formula & symmetry & case & functional & result \\
\hline
SrPd$_{2}$In & P6$_{3}$/mmc, no. 194 & +0.5% uniaxial strain along [11-20] & HSE06 & volume per atom 24.1 A^3/atom \\
Cr$_{8}$Al$_{3}$B & P422, no. 89 & - & MS1 & formation energy 0.41 eV/atom \\